Simulation summary

Formula	System	Functional	Remark	Result
Cl substituting for Cu at the coincidence interface of Al-terminated θ-CuAl2(001) with two sheets of graphene	one solute per 1.08 nm² of interface, 3:20 surface-cell match, rotation angle 15°, graphene under 3.5% and -0.4% in-plane strain	r2SCAN+rVV10	the same calculation in r2SCAN missed its lab check; an idealized interface, with no sites tried inside the graphene	effect of solute on work of separation, per solute atom, Rice-Wang (positive = cohesion-enhancing, negative = embrittling), CuAl2-side fracture surface carrying the solute -0.61 eV; areal change in work of separation caused by the solute (negative if embrittling), solute on the CuAl2 fracture surface -0.09 J m⁻²
B at the coincidence interface of Mo(110) with Ti-terminated TiN(111)	one solute atom per 0.98 nm², matched at 14:13 surface cells, rotated by 0.8°, TiN strained by 0.2% and -2.7%	RPBE	the same calculation in r2SCAN missed its lab check; an idealized interface, with no sites tried inside the TiN	Rice-Wang ΔW_sep per solute, solute retained on the cleaved Mo surface (< 0 embrittling) 0.20 eV
S substituting for Ti at the metastable form of the coincidence interface of C54 TiSi2(001) with N-terminated TiN(111)	a single solute atom per 1.38 nm², 7:19 in-plane cell ratio, misoriented by 4.2°, TiN strained -3.1%/-3.6%, shortest axis taken as a and longest as c	RPBE	the same calculation in r2SCAN missed its lab check; an idealized interface, with no sites tried inside the TiN; the clean interface may be only metastable; the fracture surfaces are metastable; the conductor would break within itself first	effect of solute on work of separation, per solute atom, Rice-Wang (positive = cohesion-enhancing, negative = embrittling), TiSi2-side fracture surface carrying the solute -4.95 eV
Sb substituting for Si at the Σ9 (221)[1-10] symmetric tilt grain boundary in fluorite CoSi2	Γ = 1/1.27 atoms/nm²	DFT (PBEsol)	not checked against measurements	Rice-Wang strengthening energy per solute atom (positive = strengthening, negative = embrittling), solute left at its as-cleaved site -1.34 eV
Mg at the Σ7 (321)[-111] symmetric tilt grain boundary in bcc Mo	Γ = 1/0.93 atoms/nm²	DFT (r2SCAN)	only its sign was checked against measurements	Rice-Wang embrittlement energy per solute atom, signed negative for embrittlers and positive for cohesion enhancers, solute at its lowest-energy site on either fracture surface -1.29 eV; change in work of separation per unit area (solute at its most stable site on either fracture surface) -0.22 J m⁻²
substitution of Si by Al at the coincidence interface formed by the Si-terminated (111) surface of CoSi2 and the (0001) surface of β-Si3N4	one solute per 0.49 nm² of interface, lattice-matched at 4:1 surface cells with a 0° twist, mismatch strain of -1.2% and -1.2% taken up by Si3N4	RPBE	the same calculation in r2SCAN missed its lab check; an idealized interface, with no sites tried inside the Si3N4; the fracture surfaces are metastable; includes a transfer of charge that parted faces wouldn't have	effect of solute on work of separation, per solute atom, Rice-Wang (positive = cohesion-enhancing, negative = embrittling), Si3N4-side fracture surface carrying the solute 1.30 eV
Co-for-Al substitution at the Σ5 (310)[001] symmetric tilt grain boundary in NiAl of CsCl type	Γ = 1/0.78 atoms/nm²	DFT (r2SCAN)	not checked against measurements; the host has moments that may be an artifact	Rice-Wang embrittlement energy per solute atom, signed negative for embrittlers and positive for cohesion enhancers, solute at its lowest-energy site on either fracture surface 0.28 eV; change in work of separation per unit area (solute at its most stable site on either fracture surface) 0.06 J m⁻²; segregation energy at the free surface for the solute in its preferred site on either fracture surface, zero at a substitutional site in bulk NiAl (negative = segregates) -0.07 eV
Hf at the (10-11)[1-210] symmetric tilt grain boundary of hcp Ru	Γ = 1/0.66 atoms/nm²	DFT (PBEsol)	only its sign in r2SCAN was checked against measurements	Rice-Wang strengthening energy per solute atom (positive = strengthening, negative = embrittling), solute left at its as-cleaved site -0.44 eV
Bi at the Σ9 (221)[1-10] symmetric tilt grain boundary in fcc Al	one solute atom per 0.96 nm²	RPBE	only its sign in r2SCAN was checked against measurements	Rice-Wang strengthening energy per solute atom (positive = strengthening, negative = embrittling), solute left at its as-cleaved site -1.19 eV
P occupying Ru sites at the coincidence-lattice interface of RuAl(110) against Si-terminated SiC(111) of the 3C polytype	one solute per 1.64 nm² of interface, lattice-matched at 13:20 surface cells with a 16.1° twist, mismatch strain of 0.8% and -1.3% taken up by SiC	DFT (PBEsol)	the same calculation in r2SCAN missed its lab check; an idealized interface, with no sites tried inside the SiC	effect of solute on work of separation, per solute atom, Rice-Wang (positive = cohesion-enhancing, negative = embrittling), RuAl-side fracture surface carrying the solute -1.11 eV
interstitial O at the coincidence interface of NiAl(110) with Ta-terminated WC-type TaN(0001)	one solute atom per 1.51 nm², matched at 13:20 surface cells, rotated by 16.1°, TaN strained by 1.5% and -0.6%	RPBE	the same calculation in r2SCAN missed its lab check; an idealized interface, with no sites tried inside the TaN; the conductor would break within itself first	effect of solute on work of separation, per solute atom, Rice-Wang (positive = cohesion-enhancing, negative = embrittling), NiAl-side fracture surface carrying the solute -0.26 eV
Sb occupying Si sites at the coincidence-lattice interface of tetragonal MoSi2(110) against Ti-terminated TiN(111)	one solute per 0.71 nm² of interface, lattice-matched at 4:9 surface cells with a 0.1° twist, mismatch strain of 0.9% and 0.6% taken up by TiN	DFT (r2SCAN)	this method missed its lab check; an idealized interface, with no sites tried inside the TiN; the conductor would break within itself first	effect of solute on work of separation, per solute atom, Rice-Wang (positive = cohesion-enhancing, negative = embrittling), MoSi2-side fracture surface carrying the solute -2.03 eV; areal change in work of separation caused by the solute (negative if embrittling), solute on the MoSi2 fracture surface -0.46 J m⁻²
interstitial boron at the coincidence boundary between NiAl(110) and the O-terminated (0001) surface of α-quartz SiO2	one solute per 1.74 nm² of interface, lattice-matched at 15:8 surface cells with a 30° twist, mismatch strain of 2.9% and 0.8% taken up by SiO2	RPBE	the same calculation in r2SCAN missed its lab check; an idealized interface, with no sites tried inside the SiO2; the partner has distorted; the fracture surfaces are metastable; the conductor would break within itself first; the bare oxygen-rich face may have a lower form	effect of solute on work of separation, per solute atom, Rice-Wang (positive = cohesion-enhancing, negative = embrittling), NiAl-side fracture surface carrying the solute 0.50 eV
C_i at the Al3Sc(111)/TiN(111) CSL interface (N-terminated TiN)	one solute per 0.87 nm² of interface, lattice-matched at 1:4 surface cells with a 0° twist, mismatch strain of -3.4% and -3.4% taken up by TiN	DFT (PBEsol)	the same calculation in r2SCAN missed its lab check; an idealized interface, with no sites tried inside the TiN; the conductor would break within itself first	effect of solute on work of separation, per solute atom, Rice-Wang (positive = cohesion-enhancing, negative = embrittling), TiN-side fracture surface carrying the solute -1.91 eV
Ti-doped Σ3 (111)[1-10] symmetric tilt grain boundary of fcc Rh	Γ = 1/0.75 atoms/nm²	DFT (PBEsol)	only its sign in r2SCAN was checked against measurements	Rice-Wang embrittlement energy per solute atom, signed negative for embrittlers and positive for cohesion enhancers, solute at its lowest-energy site on either fracture surface -0.31 eV
Si-site B at the coincidence heterointerface of CoSi2(111) (Si termination) with Ru(0001)	1 solute per 0.86 nm², 7:13 surface unit cell match, twist angle 5.2°, Ru strain 2% and 2%	DFT (r2SCAN)	this method missed its lab check; an idealized interface, with no sites tried inside the Ru; the conductor would break within itself first	effect of solute on work of separation, per solute atom, Rice-Wang (positive = cohesion-enhancing, negative = embrittling), CoSi2-side fracture surface carrying the solute 0.19 eV; areal change in work of separation caused by the solute (negative if embrittling), solute on the CoSi2 fracture surface 0.04 J m⁻²
interstitial H at the coincidence interface of tetragonal MoSi2(110) with β-Si3N4(0001)	one solute per 0.53 nm² of interface, lattice-matched at 3:1 surface cells with a 29.9° twist, mismatch strain of 3.1% and 2.8% taken up by Si3N4	RPBE	the same calculation in r2SCAN missed its lab check; an idealized interface, with no sites tried inside the Si3N4; the fracture surfaces are metastable	effect of solute on work of separation, per solute atom, Rice-Wang (positive = cohesion-enhancing, negative = embrittling), MoSi2-side fracture surface carrying the solute 0.07 eV
interstitial H at the coincidence interface of Si-terminated CoSi2(111) with bcc Ta(110)	1 solute per 1.22 nm², 5:8 surface unit cell match, twist angle 24.7°, Ta strain 0.5% and -1.5%	DFT (PBEsol)	the same calculation in r2SCAN missed its lab check; an idealized interface, with no sites tried inside the Ta; the conductor would break within itself first	Rice-Wang ΔW_sep per solute, solute retained on the cleaved Ta surface (< 0 embrittling) -0.65 eV
As substituting for Si at the coincidence interface of tetragonal MoSi2(110) with Ta-terminated WC-type TaN(0001)	one solute atom per 0.71 nm², matched at 4:9 surface cells, rotated by 0.1°, TaN strained by 2.8% and 2.5%	RPBE	the same calculation in r2SCAN missed its lab check; an idealized interface, with no sites tried inside the TaN; the conductor would break within itself first	effect of solute on work of separation, per solute atom, Rice-Wang (positive = cohesion-enhancing, negative = embrittling), MoSi2-side fracture surface carrying the solute -0.83 eV
interfacial Al in the Cu(111)/Ta-TaN(0001) coincidence interface (Ta-terminated TaN, WC structure type)	one solute per 0.66 nm² of interface, lattice-matched at 4:3 surface cells with a 30° twist, mismatch strain of -0.6% and -0.6% taken up by TaN	DFT (r2SCAN)	this method missed its lab check; an idealized interface, with no sites tried inside the TaN; the host has moments that may be an artifact; the conductor would break within itself first	Rice-Wang ΔW_sep per solute, solute retained on the cleaved Cu surface (< 0 embrittling) 0.01 eV; ΔW_sep per unit area, solute staying with the Cu slab on separation 0.00 J m⁻²
H_i at the Σ5 (310)[001] STGB of CsCl-type RhAl	Γ = 1/0.84 atoms/nm²	DFT (PBEsol)	not checked against measurements	Rice-Wang strengthening energy per solute atom (positive = strengthening, negative = embrittling), solute left at its as-cleaved site -0.22 eV
P at the metal/ceramic-type coincidence boundary joining Rh(111) to the Si-terminated (111) face of 3C-SiC	one solute per 0.75 nm² of interface, lattice-matched at 4:3 surface cells with a 30° twist, mismatch strain of 0.7% and 0.7% taken up by SiC	DFT (PBEsol)	the same calculation in r2SCAN missed its lab check; an idealized interface, with no sites tried inside the SiC; the conductor would break within itself first	Rice-Wang ΔW_sep per solute, solute retained on the cleaved Rh surface (< 0 embrittling) -1.25 eV
S substituted for W at the (211) twin boundary of C11b-type WSi2	Γ = 1/0.85 atoms/nm²	DFT (PBEsol)	not checked against measurements	Rice-Wang strengthening energy per solute atom (positive = strengthening, negative = embrittling), solute left at its as-cleaved site -2.62 eV
F segregant at the Ti-terminated Ru(0001)/TiN(111) coincidence interface	one solute per 1.01 nm² of interface, lattice-matched at 16:13 surface cells with a 13.9° twist, mismatch strain of 0.3% and 0.3% taken up by TiN	DFT (PBEsol)	the same calculation in r2SCAN missed its lab check; an idealized interface, with no sites tried inside the TiN; the conductor would break within itself first	Rice-Wang ΔW_sep per solute, solute retained on the cleaved Ru surface (< 0 embrittling) -1.67 eV